DFT results

crystal  case  method  remark  result
pristine TiN(100)  reaction [C8H17O3P]H* + MoCl5 → [C8H17O3P]MoCl4* + HCl at a full inhibitor layer of octylphosphonic acid (bound by OctPO3H2 → PC8H18O3* + ½ H2; 5.0 per nm²), 1.78 nm² cell, gas at 10 Pa  transition-state theory on r2SCAN+rVV10  not checked against measurements; a higher saddle may lie on the way; the adsorbed precursor is ionized, so this holds only at about one per cell; with estimated vibrations  log10 of the net rate per site in s⁻¹, ignoring competing reactions (250 °C) 0.7; log10 of the net rate per site in s⁻¹, ignoring competing reactions (400 °C) 0.1; log10 of the net rate per site in s⁻¹, ignoring competing reactions (550 °C) -0.3
amorphous HfO2 with adsorbed O-MoH(C5H5)2* (OH density 6.7 per nm²) from the reaction of molybdenocene dihydride with O-H* that releases H2  reaction MoH(C5H5)2* + H2 → MoH2(C5H5)* + CpH, 1.19 nm² cell  rev-vdW-DF2//r2SCAN+rVV10  not checked against measurements; one patch of a glass that a learned potential made; the reference surface relaxed to a lower form  reaction energy (from the separated reactants to the adsorbed products) 0.41 eV; reaction energy (from the separated reactants to the separated products) 1.35 eV; reaction energy (from the separated reactants to the separated products, with the surface annealed) 0.87 eV; desorption energy of the gaseous product 0.94 eV